Computed values

With LAK on r2SCAN geometries, we obtain for an O atom (bonded to 2 In and 1 Zn; 2.41 Å from the defect) at an O vacancy holding two H (charge +2; as one H on metal and a hydroxyl; the missing O was bonded to 2 In, 1 Ga and 1 Zn; nearest metals Ga at 1.9 Å, Zn at 2.1 Å, In at 2.3 Å, In at 2.5 Å and Zn at 3.3 Å) in a-InGaZnO4 model prepared by cooling at 3 K/ps (remark: such values missed their lab check; a learned potential made the glass) a nuclear quadrupole coupling constant C_Q of ¹⁷O of 5.83 MHz.